Simulation summary

Formula & System & Functional & Remark & E$_{seg}$ at the most stable segregation site, relative to an interstitial site in bulk Mo (negative if bound) [eV] \\
\hline
oxygen solute at the Σ9 (114)[1$\bar{1}$0] coincidence-site-lattice symmetric tilt boundary in bcc molybdenum & one solute atom per 0.84 nm² & RPBE & the same calculation in r2SCAN missed its lab check & -2.20 \\
N at the coincidence interface of Mo(001) with TiN(001) & one solute atom per 0.79 nm², matched at 8:9 surface cells, rotated by 45°, TiN strained by -0.7% and -0.7% & RPBE & not checked against measurements; an idealized interface, with no sites tried inside the TiN & -1.67 \\